Computed values

| crystal | symmetry | system | method | remark | static relative permittivity | experiment |
|---|---|---|---|---|---|---|
| rhombohedral Ag2Cl6NaY | R-3 | - | DFT (r2SCAN) | - | 7.7 | - |
| tetragonal AlLaLi2O4 | I-42m | - | r2SCAN+D3(BJ)-ATM | - | 13.2 | - |
| tetragonal Na6S2Se | I4/mmm | - | PBEsol+U | - | 7.0 | - |
| NbSbP2O10 | P4mm | - | DFT (r2SCAN) | - | 11.2 | - |
| tetragonal Mg2N2OSSc2 | I4/mmm | - | DFT (r2SCAN) | doubtful | 344.3 | - |
| orthorhombic CaGeO3 perovskite | - | uniaxial strain ∥ [001]: -0.5% | r2SCAN+D3(BJ) | - | 17.1 | CaGeO3 (perovskite, Pnma): static permittivity 25 (approximate, decompressed high-pressure phase, infrared reflectivity) |
| tetragonal CN2Zn | I-42d | uniaxial strain ∥ [110]: -1.5% | DFT (r2SCAN) | - | 6.8 | - |
| rhombohedral La2MgO6Si | R-3 | - | DFT (PBEsol) | - | 25.1 | - |
| cubic CaLu2O4 | Fd-3m | - | DFT (PBEsol) | - | 14.0 | - |
| orthorhombic AlAsCd2N4 | Pmn2_1 | - | DFT (PBEsol) | doubtful | 11.5 | - |
| orthorhombic S2Sc2Te | Immm | under biaxial strain of +4.5% in the (100) plane | DFT (r2SCAN) | - | 22.5 | - |
| HfZr2SiC4 | P3m1 | +1.5% biaxial strain in the (11-20) plane | DFT (PBEsol) | doubtful | 22.3 | - |
| Ruddlesden-Popper Ba2ZrO4 | I4/mmm | at 12 GPa | SOGGA | - | 31.1 | - |
| trigonal HfO6Sn2 | P-31m | uniaxial strain ∥ [0001]: +1.2% | DFT (PBEsol) | - | 17.7 | - |
| rhombohedral F3NO4Sn3 | R3 | - | DFT (r2SCAN) | - | 13.4 | - |
| monoclinic AgAs4Ba3Li3Sr | Cm | - | DFT (PBEsol) | doubtful | 27.0 | - |
| rhombohedral InLaTe2 | R3m | uniaxial strain ∥ [11-20]: +2% | DFT (PBEsol) | doubtful | 27.1 | - |
| delafossite AgAlO2 | R-3m | [0001]–[11-20] shear strain: +1.5% | SG4 | - | 10.9 | - |
| orthorhombic ordered BaTe0.2Se0.8 | Immm | - | DFT (PBEsol) | - | 14.1 | - |
| trigonal Cl6MgRbRh | P312 | - | DFT (r2SCAN) | - | 5.2 | - |
| monoclinic ordered CdGe0.5Si0.5AsP | C2 | - | DFT (r2SCAN) | doubtful | 13.8 | - |
| orthorhombic CaF4Ge | Amm2 | - | DFT (PBEsol) | - | 17.5 | - |
| Mg5ZnSSe2Te3 | Pm | - | DFT (r2SCAN) | - | 7.8 | - |
| trigonal ordered Ga0.75Al0.25P0.5As0.5 | P3m1 | uniaxial strain ∥ [1-100]: +2.4% | DFT (PBEsol) | doubtful | 13.2 | - |
| chalcopyrite AgAlS2 | - | external pressure of 1 GPa | r2SCAN+D3(BJ) | - | 7.4 | - |
| tetragonal AcN4PZn2 | I-42m | - | DFT (PBEsol) | - | 16.7 | - |
| trigonal CdMg2O6Zn3 | P3m1 | under biaxial strain of +1.6% in the (10-10) plane | DFT (r2SCAN) | - | 21.2 | - |
| pyrite-type O2Si | - | - | DFT (PBEsol) | - | 15.0 | O2Si (amorphous, fused quartz): static permittivity 3.9 (at 1 MHz) |
| tetragonal ordered ZnS0.25Se0.5Te0.25 | I-42m | - | DFT (PBEsol) | doubtful | 10.5 | - |
| trigonal Ag2BaS2 | P-3m1 | - | DFT (PBEsol) | doubtful | 15.3 | - |
| GaAlBP3 | Imm2 | - | PBEsol+D3(BJ)-ATM | doubtful | 11.8 | - |
| rhombohedral CoH6La | R-3m | - | DFT (LDA) | - | 28.4 | - |